Computed values

Q: What does PET-OMat-S (machine-learned potential) give for CoMnS3 [P21/m]?
A: The E_form is -0.5 eV atom⁻¹.

Q: What does LDA give for In4PAs3 [R-3m] (remark: doubtful: it includes the strain energy of another functional's geometry)?
A: The E_form is -0.1 eV atom⁻¹.

Task: estimate the MACE-MPA-0 (machine-learned potential) result for RhRb4O4 [C2/m].
Answer: E_form -1.2 eV atom⁻¹

Q: What does PBEsol give for Ta2Nb3N5 [Cm]?
A: The E_form is -1.4 eV atom⁻¹.

Q: What does HSE06 give for In2CuAgTeS3 [Cm] (remark: doubtful: it includes the strain energy of another functional's geometry)?
A: The E_form is -0.5 eV atom⁻¹.

Q: What does SevenNet-l3i5 (machine-learned potential) give for Ag2CaSrO4 [P-1]?
A: The E_form is -1.5 eV atom⁻¹.

Q: What does r2SCAN+D3(BJ)-ATM give for K2Ti2O5 [C2/m] (remark: doubtful: it includes the strain energy of another functional's geometry)?
A: The E_form is -2.9 eV atom⁻¹.

Task: estimate the HSE06 result for PtGe2 [Fm-3m] (remark: doubtful: it includes the strain energy of another functional's geometry).
Answer: E_form -0.4 eV atom⁻¹

Task: estimate the PBEsol result for ZnAcPO [P4/nmm].
Answer: E_form -1.9 eV atom⁻¹

Task: estimate the r²SCAN result for Co3UScGe [P63mc].
Answer: E_form -0.3 eV atom⁻¹

Task: estimate the LDA result for Ba2PN3 [P-1] (remark: doubtful: it includes the strain energy of another functional's geometry).
Answer: E_form -1.5 eV atom⁻¹

Q: What does rVV10 give for a 2D sheet of ScSbSe3 [P21/m] (number of layers: 1)?
A: The E_form is -0.9 eV atom⁻¹.

Task: estimate the MACE-MPA-0 (machine-learned potential) result for W2NbS3Te3 [Cm] (remark: doubtful: it includes the strain energy of another functional's geometry).
Answer: E_form -0.5 eV atom⁻¹

Task: estimate the PET-OMat-S (machine-learned potential) result for FePt3Cu2 [Cmmm].
Answer: E_form -0.2 eV atom⁻¹

Q: What does r²SCAN give for Zn2SrF6 [P-31m]?
A: The E_form is -3.1 eV atom⁻¹.

Task: estimate the LDA result for MoWS2Te2 [Pm].
Answer: E_form -0.5 eV atom⁻¹

Q: What does TPSS give for BiYSb4O8BrCl [I4mm]?
A: The E_form is -1.7 eV atom⁻¹.

Q: What does MS0 give for Zr2HfNbSi4Bi4 [I4mm] (remark: doubtful: it includes the strain energy of another functional's geometry)?
A: The E_form is -0.3 eV atom⁻¹.

Q: What does r²SCAN give for Ba3Ge4 [Immm]?
A: The E_form is -0.6 eV atom⁻¹.

Q: What does SevenNet-l3i5 (machine-learned potential) give for In4ZnMgSi2N8 [Amm2]?
A: The E_form is -0.4 eV atom⁻¹.

Q: What does r2SCAN-L give for Ag6YMg [C2/m] (remark: doubtful: it includes the strain energy of another functional's geometry)?
A: The E_form is -0.1 eV atom⁻¹.

Q: What does r2SCAN+D3(BJ) give for TiSn4S9Se [Cm]?
A: The E_form is -0.7 eV atom⁻¹.

Q: What does r²SCAN give for PdZr2H2 [I4/mmm]?
A: The E_form is -0.6 eV atom⁻¹.

Q: What does PET-OMat-S (machine-learned potential) give for Sn6SSe5 [C2/m]?
A: The E_form is -0.4 eV atom⁻¹.

Task: estimate the BEEF-vdW result for Ti2Al3Pt3 [Pmmn].
Answer: E_form -0.7 eV atom⁻¹

Q: What does PBEsol give for YPO4 [P6222]?
A: The E_form is -2.9 eV atom⁻¹.

Q: What does PET-OMat-S (machine-learned potential) give for TaSnPt2Se8 [Pm] (remark: doubtful: it includes the strain energy of another functional's geometry)?
A: The E_form is -0.4 eV atom⁻¹.

Task: estimate the SevenNet-l3i5 (machine-learned potential) result for Ti4AuAsN2 [P-6m2].
Answer: E_form -1.2 eV atom⁻¹

Task: estimate the PET-OMat-S (machine-learned potential) result for SnPb2Mg2S5 [R3m].
Answer: E_form -0.8 eV atom⁻¹

Task: estimate the PBEsol result for SrCuO4 [P-1].
Answer: E_form -1.2 eV atom⁻¹

Q: What does r²SCAN give for NaAgIn2Te4 [I-42m]?
A: The E_form is -0.5 eV atom⁻¹.

Task: estimate the r²SCAN result for Ir3Ca5S4O8 [Amm2] (remark: doubtful).
Answer: E_form -1.7 eV atom⁻¹